DFT results

compound; space group; method; average volume per atom [Å³ per atom]
Mo2ZnN; P63/mmc; PET-OMat-S (machine-learned potential); 12.8